{"formula": "interstitial H near the interface of Al2O3 on cation-terminated In0.5Ga0.5As(001)", "case": "0.1 Å into the amorphous Al2O3 from interface 1, the upper cation-terminated (001) face of In0.5Ga0.5As against Al2O3, bonded to 1 O at charge +1, bonded to 1 O at charge -1", "xc": "DFT-HSE06", "remark": "one site in one model; one charge is only metastable; the H stays a proton, with its electrons on the stack's own atoms; its depth differs with its charge; this method missed its lab check", "thermodynamic charge-state transition energy (+1/0) from the valence band top of In0.5Ga0.5As [eV]": 1.32, "energy from the +1/0 defect transition level up to the In0.5Ga0.5As CBM [eV]": -0.80, "thermodynamic transition level ε(+1/0) relative to the valence band maximum of amorphous Al2O3 [eV]": 3.67, "E_c − E(+1/0), amorphous Al2O3 [eV]": 1.77, "thermodynamic charge-state transition energy (+1/-1) from the valence band top of In0.5Ga0.5As [eV]": 1.07, "energy from the +1/-1 defect transition level up to the In0.5Ga0.5As CBM [eV]": -0.55}